Calculations on Ga6Te3SeS2 (space group Cm) with PET-OMat-S+D3(BJ) (machine-learned potential) yield a bulk modulus of 23 GPa.
With vdW-DF3-opt2, we obtain for the (100) surface of Ti5In2Bi (space group I4/mmm) (8.4 Å film) an E_vac − E_F of 4.2 eV.
Calculations on a 2D slab of RhSb₃S₈ (space group R-3m) (layer number N = 1) with rev-vdW-DF2 yield an electronic density of states near the Fermi level (within about 0.2 eV) of 0.567 states/eV per atom.
Calculations on the (110) surface of CaP3 (space group C2/m) (10.6 Å film) with DFT-PBEsol yield an electronic density of states near the Fermi level (within about 0.2 eV) of 0.409 states/eV per atom.
With DFT-HSE06, we obtain for substitutional Na on the Zn site in stannite SnZnCu₂S₄ (1 of 4 replaced) (remark: doubtful: it includes the strain energy of another functional's geometry) a substitutional energy of 0.9 eV.
Calculations on AlNb₂Ta (110) (space group P4/mmm) (4.8-Å-thick slab) with PET-MAD-S 1.6 (machine-learned potential) yield a surface formation energy of 2.2 J/m^2.
Calculations on FeTi₄ (110) (space group I4/m) (15.0-Å-thick slab) with DFT-r2SCAN yield a mean distance to the closest neighbouring atom of 2.518 Å, an extent of the slab's atomic coordinates along the surface normal of 13.42 Å and a shortest interatomic distance of 2.390 Å.
With HISS, we obtain for Sn₄Ge₃Si₅ (space group Pm) a calculated highest occupied to lowest unoccupied eigenvalue gap of 0.032 eV.
Calculations on NiRhY₃ (110) (space group P2₁/m) (13.7-Å-thick slab) with DFT-HSE06 yield a calculated E_g of 0.0 eV.
Calculations on the neutral Fe vacancy (site 4 of 4) in Fe₈Ta₃Mg (space group P3m1) (supercell size: 36 atoms, reference: pure elements) with DFT-r2SCAN (remark: doubtful: it includes the strain energy of another functional's geometry) yield an E_f of 1.9 eV.
With DFT-HSE06, we obtain for In₂VZr₃C₂ (11-20) (space group P3m1) (4.9-Å-thick slab) an E_vac − E_F of 3.5 eV.
With WC, we obtain for substitutional Cu on the Hg site in ZnHgMgTe₃ (space group Cm) (1 of 6 replaced) (remark: doubtful: it includes the strain energy of another functional's geometry) a substitutional energy of 1.1 eV.
With DFT-PBEsol, we obtain for the (001) surface of CsHgBrI2 (space group P21/m) (8.2 Å film) an IP of 5.8 eV.
With DFT (LDA), we obtain for I substituting for S (site 1 of 2) in Zn3S2Te (space group P3m1) (25% I) (remark: doubtful) a total magnetization of the cell of 0.000 μ_B and a largest on-site spin moment of 0.000 μ_B.
With DFT-r2SCAN, we obtain for CuCo₂Ti₃ (space group P-3m1) an electronic density of states near the Fermi level (within about 0.2 eV) of 0.598 states/eV per atom, a spin polarization near the Fermi level of 35.43 %, a VRH shear modulus G of 69.32 GPa, a Young's modulus (Voigt–Reuss–Hill average) of 180.2 GPa, a C11 of 254.6 GPa and a C12 of 106.7 GPa.
Calculations on substitutional Bi on the Sn site in SnCrO₂ (space group P6₃/mmc) (1 of 8 replaced) with DFT-r2SCAN yield an electronic density of states near the Fermi level (within about 0.4 eV) of 0.110 states/eV per atom, a spin polarization near the Fermi level of 3.28 %, a total magnetization of the cell of 23.76 μ_B and a largest on-site spin moment of 2.637 μ_B.
With DFT-HSE06, we obtain for GaInNi₄Zr₂ (10-10) (space group P-3m1) (3.6-Å-thick slab) an electronic density of states near the Fermi level (within about 0.2 eV) of 0.712 states/eV per atom.
Calculations on Zn₃Cu₂Ag (110) (space group P4/mmm) (6.0-Å-thick slab) with r2SCAN+SOC yield an E_vac − E_F of 4.6 eV.
Calculations on V₃Mg₂O₈ (100) (space group C2/m) (9.8-Å-thick slab) with DFT-PBEsol yield a calculated E_g of 0.2 eV.
Calculations on RuSr₂H₆ (111) (space group Fm-3m) (13.0-Å-thick slab) with r2SCAN+SOC yield a calculated minimum direct energy gap of 2.563 eV.
Calculations on substitutional Na on the Ca site in Zn₉Ca₂Sr (space group C2/m) (1 of 6 replaced) with DFT-r2SCAN yield an electronic density of states near the Fermi level (within about 0.4 eV) of 0.379 states/eV per atom.
With BLYP, we obtain for substitutional Mn on the Pb site in PbSe₂ (space group I4/mcm) (1 of 8 replaced) a total magnetization of the cell of 5 μ_B and a largest on-site spin moment of 4.359 μ_B.
With SOGGA11, we obtain for substitutional Ga on the Pt site (6-fold site) in NiPt₄La (space group P-31m) (1 of 24 replaced) an electronic density of states near the Fermi level (within about 0.4 eV) of 0.784 states/eV per atom.
Calculations on AlTa₂O₆ (100) (space group P4₂/mnm) (9.3-Å-thick slab) with DFT-r2SCAN yield a CBM depth below vacuum of 4.0 eV.
Calculations on Al₃NiCo₂ (101) (space group P4/mmm) (10.7-Å-thick slab) with EV93 yield an E_vac − E_F of 3.7 eV.
Calculations on RhLaPF (100) (space group P4/nmm) (9.7-Å-thick slab) with PBEsol+DMFT yield a largest long-lived d-shell local moment in the paramagnetic state of 0.043 μ_B, a largest instantaneous d-shell moment m_inst of 1.212 μ_B and a ratio of the quasiparticle effective mass to the band mass of 1.046.
With PET-OMat-S (machine-learned potential), we obtain for Mo₄Ta₃ (space group R-3m) a C44 of 99.79 GPa, a VRH Poisson's ratio of 0.334, an aggregate compressional wave velocity V_P of 5.106 km s⁻¹, a transverse wave speed c_T in a polycrystalline solid of 2.548 km s⁻¹ and a θ_D from the mean sound velocity of 332.9 K.
With DFT (LDA), we obtain for In₂Cu₂SiGeSe₈ (space group C2) a calculated E_g of 0.8 eV.
Calculations on substitutional Mg on the Ta site in β-TaNO (space group P2₁/c) (1 of 8 replaced) with DFT-HSE06 yield a total magnetization of the cell of 1 μ_B and a largest on-site spin moment of 0.342 μ_B.
With DFT (LDA), we obtain for PdRu6 (space group C2/m) a calculated E_g of 0.0 eV.
Calculations on InTi₃ (space group Pm-3m) with vdW-DF3-opt2 (remark: doubtful) yield a Fermi velocity averaged over the Fermi surface of 1.959 10⁵ m/s.
With DFT-HSE06, we obtain for a 2D slab of NiPt₃O₈ (space group R-3m) (layer number N = 1) (remark: doubtful: it includes the strain energy of another functional's geometry) a formation energy of -0.5 eV atom⁻¹.